Simulation summary

compound, space group, system, functional, remark, result
"Si(110), with one H on each top Si atom", -, "etch step (*Si)(*SiH)SiCl2 + HCl(g) → (*SiH)SiCl3 + *SiH (HCl breaking the Si-Si back bond; once the site has reacted with 1 HCl), 1.25 nm² cell", transition-state theory on HSE06-D3(BJ)//r2SCAN+rVV10 with a CCSD(T) cluster correction, r2SCAN+rVV10 missed its lab check on barriers, "base-10 logarithm of the reaction rate in s⁻¹ per unoccupied site, starting from the gaseous reactant at 1 Torr and 25 °C -27.7; base-10 logarithm of the reaction rate in s⁻¹ per unoccupied site, starting from the gaseous reactant at 1 Torr and 250 °C -14.6; base-10 logarithm of the reaction rate in s⁻¹ per unoccupied site, starting from the gaseous reactant at 1 Torr and 600 °C -7.5; log10(k/s⁻¹) for barrier crossing from the adsorbed state at 25 °C -22.0; log10(k/s⁻¹) for barrier crossing from the adsorbed state at 250 °C -7.5"
dissociation of gaseous SnH2Cl2⁺ into SnH2Cl and Cl⁺, -, -, ωB97M-V//ωB97X-D3(BJ), not checked against measurements, reaction energy for dissociation at 0 K 6.22 eV
low-density amorphous structure of InGaZnO4 at 4.75 grams per cubic centimetre, -, O atom (of those within 4 Å) whose 1s level changes most at interstitial H (charge -1), r2SCAN ΔSCF, "not checked against measurements; a learned potential made the glass; without the cell's charged background, about 0.2 eV higher per unit of positive charge; some sites aren't minima in HSE06; some sites include a lasting rearrangement of the glass; most sites probably have a lower form", "site-averaged O 1s CLS (32 sites, site BE minus mean O BE in the defect-free film) -0.44 eV; shift in O 1s core-electron binding energy (ΔCEBE) from the O average of the film without defects, minimum of 32 sites -1.26 eV; maximum ΔEB(O 1s) over 32 sites, referenced to the mean for O in the defect-free film 0.70 eV; site-averaged oxygen 1s core-electron binding energy shift (ΔCEBE) for the 3 sites bonded to 2 gallium and 1 zinc atoms, relative to the oxygen mean in the defect-free film 0.07 eV; site-averaged oxygen 1s core-electron binding energy shift (ΔCEBE) for the 3 sites bonded to 2 indium and 1 gallium atoms, relative to the oxygen mean in the defect-free film -0.53 eV; site-averaged oxygen 1s core-electron binding energy shift (ΔCEBE) for the 3 sites bonded to 2 indium and 2 gallium atoms, relative to the oxygen mean in the defect-free film 0.17 eV"
molybdenum, Im-3m, "freestanding 0.63 nm thick membrane with (100) surface orientation, made, 4 atomic planes, ordered array of 10.1 Cl adatoms per nm² on the upper surface", PBEsol on rescaled r2SCAN geometries, not checked against measurements; the adsorbed atoms are so close that they probably repel and overlap, "chlorine adsorption energy ΔE_ads per adatom (referenced to ½ Cl2, negative if favorable, without zero-point correction) -2.82 eV"
one Sn atom on suspended single-layer 1H-MoS2 with one O substituting for S on the upper side, -, transition state for permeation through the layer, r2SCAN+rVV10, -, energy required to deform the sheet 8.67 eV
V_O–2H complex near the interface of a-HfO2 on a-InGaZn4O7, -, "5.4 Å deep in a-HfO2, measured from interface 1", DFT (r2SCAN), one site in one model; the defect moves or rebonds away from this site; a lower structure may be missing; not checked against measurements, total detachment energy of 2 H to free atoms at unchanged charge state +2 4.43 eV
process SeHBr(g) + e⁻ → SeH(g) + Br⁺(g) + 2e⁻, -, -, r2SCAN-D4//ωB97X-D3(BJ), not checked against measurements, thermodynamic threshold energy at 0 K 13.96 eV
"bare ruthenium(0001) versus amorphous Al2O3, OH coverage 7.2 nm⁻²", -, "initial uptake of trimethylaluminium after the inhibitor bis(dimethylamino)dimethylsilane (100 Pa; a full layer wherever it stays), partial pressure of the precursor: 10 Pa", transition-state theory on optB88-vdW//r2SCAN+rVV10 (no better than guessing on published processes), "r2SCAN+rVV10 missed its lab check on sticking probabilities; first steps on ideal surfaces, not a film's selectivity; one patch of a glass that a learned potential made; the slab has a lower form; this approach missed its lab check on selectivity; uptake on Ru(0001) may be too high", decadic logarithm of the uptake rate ratio r(Ru(0001))/r(Al2O3) at 150 °C -0.7
"aqueous etch step in which H2O, aided by ethylenediamine (en), breaks the Si-O bond of the SiO2 model cluster Si(OSiH3)F2-OSiH3", -, "3 extra explicit H2O, [etchant] = 1 M, associative pathway", r2SCAN-D4/SMD//B3LYP-D4, this method missed its lab check, "activation free energy at 25 °C (largest rise from the reactants or any earlier minimum) 43.0 kJ mol⁻¹; log10 k (Eyring, per bond, k in s⁻¹, 25 °C, 1 M etchant) 5.3"
O vacancy in amorphous In–Ga–Zn–O with a cation ratio In:Ga:Zn of 4:1:1, -, averaged across sites, HISS, "a learned potential made the glass; leaves out levels buried in the valence band, so may be too shallow; some of its traps are shallow in r2SCAN, and may ionise in a larger cell", "filled Kohn-Sham defect level relative to the conduction band minimum, charge 0 -1.47 eV"
hydrogen interstitial near the interface between monoclinic HfO2(001) and amorphous SiO2, -, "0.5 Å into the amorphous SiO2 from interface 2, bonded to 1 O at charge +1, bonded to 2 Hf at charge -1, Fermi level at the VBM of monoclinic HfO2, against H2 molecules", HISS, one site in one model; not checked against measurements, formation energy of the defect with charge q = +1 -4.51 eV; formation energy of the defect with charge q = -1 5.13 eV
the gas-phase dissociative ionization e⁻ + TaHF2 → TaHF⁺ + F + 2 e⁻, -, -, ωB97M-V//ωB97X-D3(BJ), not checked against measurements; a ground state's spin is unsure, thermodynamic threshold energy at 0 K 14.45 eV